Compound; Symmetry; Theory; Result
NbMoTe4; P-3m1, #164; PBEsol+DMFT; computed electronic band gap 0.00 eV
Cd2HgZn2Te5; R3m, #160; PBEsol; V/N 31.7 Å^3/atom
Ni3AgIn2Bi; Cm; MACE-MPA-0 (machine-learned potential); bulk modulus B 78 GPa
C6H16CoN10O8; P-1, #2; rVV10; computed electronic band gap 0.91 eV